DFT results

When PbSn2Se2Te (P3m1) is calculated with DFT-r2SCAN, the E_f is -0.44 eV atom⁻¹.
We ran DFT (LDA) on V2FeCo (P4/mmm) (remark: doubtful: it includes the strain energy of another functional's geometry) and found that its E_f is -0.11 eV atom⁻¹.
We ran DFT-PBEsol on TiFe6Ge6 (Immm) and found that its E_f is -0.29 eV atom⁻¹.
When InCr4NiSe8 (F-43m) is calculated with DFT-PBEsol (remark: doubtful), the E_f is -0.44 eV atom⁻¹.
We ran PET-OMat-S (machine-learned potential) on Ag2Zn3Al3 (R32) and found that its E_f is -0.02 eV atom⁻¹.
When TaNbPd4 (Cmmm) is calculated with DFT (LDA) (remark: doubtful: it includes the strain energy of another functional's geometry), the E_f is -0.43 eV atom⁻¹.
We ran DFT-HSE06 on Fe7Ni2 (P-3m1) (remark: doubtful: it includes the strain energy of another functional's geometry) and found that its E_f is -0.07 eV atom⁻¹.
When ZrW2MoC4 (C2/m) is calculated with RPA@r2SCAN, the E_f is -0.18 eV atom⁻¹.
We ran rMS-RPBEl on Ti5Al2CN2 (R-3m) (remark: doubtful: it includes the strain energy of another functional's geometry) and found that its E_f is -1.07 eV atom⁻¹.
When Mo3IrN (Pm-3m) is calculated with DFT-HSE06 (remark: doubtful: it includes the strain energy of another functional's geometry), the E_f is -0.21 eV atom⁻¹.
We ran r2SCAN+rVV10 on NbWSn2Te8 (Pmm2) and found that its E_f is -0.08 eV atom⁻¹.
When ZnHg6Te7 (R3m) is calculated with AM05, the E_f is -0.21 eV atom⁻¹.